Within MS-B86bl, Ni3Co (space group P63/mmc) (-1.2% biaxial strain in the (0001) plane) (remark: doubtful: the cells may be in different spin or electronic states, so their differences needn't come from the stated change) is found to have a magnetic moment of 0.97 μ_B/atom. In experiments on unstrained Co0.25Ni0.75 (alloy, fcc, Fm-3m), the saturation moment per atom is 0.876 μB (298 K).

Fe4InGaN2 (space group P-6m2) was studied in HSE06, where its magnetic moment equals 1.87 μ_B/atom.

Within r²SCAN, Cd1 Ni1 Pt4 (space group P4/mmm) (remark: doubtful) is found to have a magnetic moment of 0.30 μ_B/atom.

Within PBEsol, C1 Co1 Cr1 Fe1 Y1 (space group Pmmm) ((001) biaxial strain, ε = -1.5%) is found to have a magnetic moment of 0.34 μ_B/atom.

Se8 Si1 V4 (space group F-43m) was studied in PBEsol, where its magnetic moment equals 0.31 μ_B/atom.

Within r2SCAN+SOC, Ba2 Fe1 Pb1 S6 (space group P4/mmm) is found to have a magnetic moment of 0.40 μ_B/atom.

Within HSE06, Bi3 O9 Ru2 Sc1 (space group C2/m) (at 20 gigapascals) is found to have a magnetic moment of 0.14 μ_B/atom.

Co2 Fe3 (space group P-3m1) ((0001) biaxial strain, ε = -1.5%) was studied in PBEsol, where its magnetic moment equals 2.25 μ_B/atom.